Simulation summary

zinc-blende AlP (F-43m), Au on Al's site by r²SCAN (remark: this charge state isn't settled) -> QTAIM charge of the Au atom with the defect in the +1 charge state -0.13 e, QTAIM charge of the Au atom with the defect in the 0 charge state -0.14 e
LiNbO3-type LiTaO3, point defect Au_i by r²SCAN (remark: the guest may have taken a host atom's site; this charge state isn't settled) -> QTAIM charge of the Au atom with the defect in the +3 charge state 1.20 e